Computed values

Bi12Br4LaSr15 in P2, no. 3 by r2SCAN+rVV10 → atomic volume 36.5 A^3/atom
AlGaZn in P3m1, no. 156 by r²SCAN → atomic volume 15.9 A^3/atom
AlBe3PSe3 in Pmc21, no. 26 by HSE → atomic volume 17.9 A^3/atom
Au3RbSi2SnTe6 in P3, no. 143 by r2SCAN+rVV10 → atomic volume 32.2 A^3/atom
ordered CsTa0.4Nb0.6O2F2 in Cm, no. 8 by r²SCAN → atomic volume 17.7 A^3/atom
PbBiTe2I in P21/m by HSE06+D3 → atomic volume 35.0 A^3/atom
N2WZn in P63/mmc, no. 194 by r²SCAN → atomic volume 9.8 A^3/atom
Tl3MoBrF5 in Cm by r2SCAN+U → atomic volume 22.0 A^3/atom